Computed values

We ran DFT-r2SCAN on Zr6Ti4Al3Sb3 (No. 189) and found that its elastic constant (C11) is 221 GPa, its elastic constant (C12) is 112 GPa, its elastic constant (C13) is 39.9 GPa, its elastic constant (C33) is 235 GPa and its elastic constant (C44) is 64.7 GPa.